Simulation summary

hexagonal gallium nitride, Be–Mn complex (Be_Ga–Mn_Ga), in its lowest form at each charge / HSE06 hybrid DFT (remark: not checked against measurements) / change in formation energy at a hydrostatic volume change of -1.5% (charge -1, Fermi level at the valence band top) -108 meV / change in formation energy at a hydrostatic volume change of +1.5% (charge -1, Fermi level at the valence band top) 98 meV / change in formation energy at -2% biaxial strain in the (001) plane (charge -1, Fermi level at the valence band top) -261 meV / change in formation energy at +2% biaxial strain in the (001) plane (charge -1, Fermi level at the valence band top) -12 meV / change in formation energy at -1% strain under uniaxial stress along [100] in the most favourable orientation (charge -1, Fermi level at the valence band top) -75 meV / change in formation energy at +1% strain under uniaxial stress along [100] in the most favourable orientation (charge -1, Fermi level at the valence band top) -14 meV